Computed values

With optB88-vdW//rev-vdW-DF2, we obtain for the reaction RhCp(CO)2* → RhCp(CO)* + CO* on Rh(211) precovered with 1.7 (Cp) per nm² (1.78 nm² cell) (remark: the same calculation in rev-vdW-DF2 missed its lab check on clean surfaces' barriers; the layer rearranges into a higher form than its reference, and a lower one may exist; an adsorbate's ring lies on the surface, and has nearly left its metal; the search may have missed a lower arrangement of the layer) an activation energy (E$_a$) relative to the adsorbed reactant state of 0.16 eV.
Calculations on the reaction Mo(PhMe)2* → Mo(PhMe)* + PhMe* on Mo(110) precovered with 9.1 NH per nm² (slab cell with a surface area of 1.75 nm²) with r²SCAN+rVV10//rev-vdW-DF2 (remark: the same calculation in rev-vdW-DF2 missed its lab check on clean surfaces' barriers; the layer has a lower arrangement that the search missed; the path may rise further; only an estimate, as no saddle converged) yield an activation energy (E$_a$) relative to the adsorbed reactant state of 0.65 eV.
With r²SCAN+rVV10//rev-vdW-DF2, we obtain for the reaction CH3OH* → CH3* + OH* on Ru(10-15) precovered with 1.8 acac per nm² (1.69 nm² cell, acac: acetylacetonate) (remark: the same calculation in rev-vdW-DF2 missed its lab check on clean surfaces' barriers; the barrier may be too high, as the path starts above the reactants' lowest state) an activation energy (E$_a$) relative to the adsorbed reactant state of 2.08 eV, an E$_a$ of the reverse step, with the products adsorbed apart as the reference of 3.22 eV and an energy of the activated complex relative to the reactant in the gas phase of 0.39 eV.
Calculations on the reaction Ir(CH2CHCHCH2)(Cp)* → Ir(cyclo[CCHCHCHCH])(CH2CHCHCH2)* + H* on Ir(211) with r²SCAN+rVV10//rev-vdW-DF2 (remark: the same calculation in rev-vdW-DF2 missed its lab check) yield an activation energy (E$_a$) relative to the adsorbed reactant state of 0.30 eV and an energy of the activated complex relative to the reactant in the gas phase of -4.81 eV.